First-principles data

| Crystal | Space group | Theory | Result |
|---|---|---|---|
| Cs2SnBr2Cl2 | I4/mmm, No. 139 | r2SCAN+rVV10 | d_NN(Sn–Cl) 2.75 Å; d_NN(Sn–Br) 2.95 Å; d_NN(Cs–Br) 3.56 Å |
| CoNiZn2 | I4/mmm, No. 139 | r²SCAN | slope of ln(magnetic moment) vs. ln(volume) 0.73; modulus of hydrostatic compression 152 GPa |
| KCu4AsS4 | P2_1, No. 4 | r²SCAN | calculated band gap 1.4 eV |
| Cu2CdSnSeS3 | Cm | r²SCAN | single-crystal elastic constant C46 0.0 GPa |